Calculated properties

W5Mo in P4/mmm, (110) surface, 4.5 Å film / r2SCAN meta-GGA (remark: doubtful) / mean density of states in a window of roughly ±0.2 eV centred on EF 0.845 states/eV per atom
SrPdAuSi2 in I-4m2, (100) surface, 8.7 Å film / DFT (PBEsol) / mean density of states in a window of roughly ±0.2 eV centred on EF 0.581 states/eV per atom
Zr₂Ni₃CuGa₂ (112̄0) in P3m1, trigonal, 8.2 Å film / r2SCAN+rVV10 / mean density of states in a window of roughly ±0.2 eV centred on EF 0.653 states/eV per atom
TiAl8 in I4/mmm / DFT-LDA / mean density of states in a window of roughly ±0.2 eV centred on EF 0.553 states/eV per atom